We ran rev-vdW-DF2 on atomic B on the Si-terminated TaSi2(10-12) surface (1.0 B atoms/nm², most stable site) (remark: this method missed its lab check on pure metals) and found that its adsorption energy of B relative to gas-phase BH3 − 3/2 H2 (negative = exothermic) is -0.99 eV.

When trimethylaluminium adsorbed on the Si(110) surface with each topmost Si bonded to a single H (coverage 0.80 per nm², intact) is calculated with HSE06-D3//r2SCAN+rVV10 (remark: not checked against measurements), the adsorption energy with respect to half a free trimethylaluminum dimer is -0.03 eV.

When the O adatom on the Al-terminated Al3Ti(110) surface (1.4 O atoms/nm², most stable site) is calculated with rev-vdW-DF2 (remark: this method missed its lab check on pure metals), the E_ads(O) vs. H2O(g) − H2(g) (exothermic if < 0) is -1.98 eV.

When AlMe3 adsorbed on bare GaAs(110) (coverage 0.74 per nm², intact) is calculated with HSE06-D3//r2SCAN+rVV10 (remark: the same calculation in r2SCAN+rVV10 missed its lab check), the adsorption energy with respect to half a free trimethylaluminum dimer is -0.90 eV.

We ran r2SCAN+rVV10 on AlMe3 adsorbed on fluorinated bixbyite Y2O3(111), with 9.3 F per nm² (coverage 0.52 per nm², intact) (remark: not checked against measurements; one of several forms of this termination) and found that its adsorption energy with respect to half a free trimethylaluminum dimer is -1.64 eV.

When AlMe3 adsorbed on bare zinc-blende ZnS(110) (coverage 0.82 per nm², intact) is calculated with HSE06-D3//r2SCAN+rVV10 (remark: the same calculation in r2SCAN+rVV10 missed its lab check), the adsorption energy with respect to half a free trimethylaluminum dimer is -0.78 eV.

We ran r2SCAN+rVV10 on the reaction InCH3(g) → InCH3* (adsorption of a growth species) on N-adatom 2×2 surface of GaN(0001), covered with H (1.05 nm² cell) (remark: not checked against measurements; a bond of the slab itself opens) and found that its adsorption energy Ead (more negative means stronger binding) is -2.02 eV.

We ran r2SCAN+rVV10 on one Cl2 molecule on free-standing graphene with a six-atom hole (one ring) whose 6 rim atoms each carry one H (remark: r2SCAN+rVV10 missed its lab check on the few such cases measured; the molecule can also react with the sheet) and found that its Ead at the equilibrium physisorption distance (negative means bound) is -0.310 eV.

When AlMe3 adsorbed on 4H-SiC(0001), with one OH on each top Si atom (coverage 1.02 per nm², intact) is calculated with RPBE-D3//r2SCAN+rVV10 (remark: not checked against measurements; an idealized termination), the adsorption energy with respect to half a free trimethylaluminum dimer is -0.16 eV.

When AlMe3 adsorbed on chlorinated monoclinic HfO2(-111), with 2.3 terminal Cl and 6.9 bridging Cl per nm² (coverage 0.76 per nm², intact) is calculated with rev-vdW-DF2//r2SCAN+rVV10 (remark: not checked against measurements), the adsorption energy with respect to half a free trimethylaluminum dimer is -0.09 eV.

We ran rev-vdW-DF2 on AlCl3 on a (2×1)-O overlayer at threefold hollows on W(110), θ_O = 1/2 ML (coverage 0.88 per nm², intact) (remark: not checked against measurements; at best metastable, as a reacted form is lower in r2SCAN+rVV10) and found that its E_ads (vs. ½ Al2Cl6) is -1.04 eV.

When one HF molecule on free-standing monolayer 1H-WS2 with two S vacancies, one in each face and as close as they can be is calculated with rev-vdW-DF2 on r2SCAN+rVV10 geometries (remark: r2SCAN+rVV10 missed its lab check on the few such cases measured; the molecule can also react with the sheet), the Ead at the equilibrium physisorption distance (negative means bound) is -0.234 eV.

We ran rev-vdW-DF2//r2SCAN+rVV10 on the reaction P2(g) → P2* (adsorption of a growth species) on H-covered GaP(001)-2×2 (one H on each dimer, 1.18 nm² cell) (remark: not checked against measurements) and found that its adsorption energy (negative if bound) is -0.53 eV.

We ran r2SCAN+rVV10 on AlMe2Cl adsorbed on Si0.5Ge0.5(100)-(2×1), with one Cl on each dimer atom (coverage 0.82 per nm², intact) (remark: not checked against measurements; one random arrangement of the alloy; at best metastable, as a reacted form is lower in r2SCAN+rVV10) and found that its E(adsorbate/surface) − E(surface) − ½E([AlMe2Cl]2) is 0.20 eV.

When AlMe2Cl adsorbed on bare β-Mo2N(001) (coverage 0.69 per nm², intact) is calculated with r2SCAN+rVV10 (remark: this method missed its lab check; the surface is metastable, as it has a lower form), the E(adsorbate/surface) − E(surface) − ½E([AlMe2Cl]2) is -2.05 eV.

We ran rev-vdW-DF2 on r2SCAN+rVV10 geometries on one Ar atom on free-standing monolayer h-BN with a four-atom hole (one N and its three neighbours) whose 6 rim atoms each carry one H (remark: r2SCAN+rVV10 missed its lab check on the few such cases measured) and found that its Ead at the equilibrium physisorption distance (negative means bound) is -0.113 eV.